{"compound": "CuIn4AlSe8", "space_group": "P-42m", "method": "HSE06", "theoretical smallest direct gap [eV]": 1.330}
{"compound": "In4As3Bi", "space_group": "P-43m", "method": "GFN1-xTB (tight binding)", "average volume per atom [Å3/atom]": 31.4}
{"compound": "Sc3InAlN5", "space_group": "I4mm", "method": "PBEsol", "ΔE_f [eV atom⁻¹]": -1.37}
{"compound": "NbTiZnIn", "space_group": "P4mm", "system": "on the lattice of HfTiZnIn", "method": "PBEsol", "bulk resistivity at room temperature [micro-ohm cm]": 26.2}
{"compound": "TiMnPt2", "space_group": "I4/mmm", "method": "AM05", "density of electronic states g(E) within roughly 0.2 eV on either side of the Fermi level [states/eV per atom]": 0.780, "mean Fermi speed [10⁵ m/s]": 3.367, "spin polarization P close to the Fermi level [%]": -45.82, "largest local magnetic moment (spin contribution) [μ_B]": 3.379}
{"compound": "V2MoO8", "space_group": "Cmm2", "system": "under uniaxial strain of -2.25% in the [010] direction, other dimensions fixed", "method": "HSE12", "theoretical smallest direct gap [eV]": 3.083}
{"compound": "RhCu2Al", "space_group": "P4/mmm", "method": "PET-OMAD-S (machine-learned potential)", "ΔE_f [eV atom⁻¹]": -0.45}
{"compound": "Mg3NbSbO8", "space_group": "R3m", "method": "PBEsol", "average volume per atom [Å3/atom]": 12.0}
{"compound": "LaYBi2", "space_group": "R-3m", "system": "+1% equibiaxial strain in (10-10), other strain components zero", "method": "r2SCAN", "lowest optical-branch frequency at the BZ center (negative for an imaginary mode) [cm^-1]": 79.09}
{"compound": "Li2TlAsI6", "space_group": "R-3", "method": "MACE-MPA-0 (machine-learned potential)", "bulk elastic modulus [GPa]": 11}
{"compound": "Rb2TaSI5", "space_group": "I4mm", "system": "constrained to the Rb2TaSBr5 lattice", "method": "RS-DDH", "theoretical smallest direct gap [eV]": 1.683}
{"compound": "IrRh", "space_group": "I41/amd", "method": "PBEsol", "ρ_ab (phonon-limited, 300 K) [micro-ohm cm]": 5.570, "phonon-limited resistivity along the c axis at room temperature [micro-ohm cm]": 6.806, "electron-phonon coupling parameter": 0.374, "electron mean free path λ (300 K) [nm]": 7.804}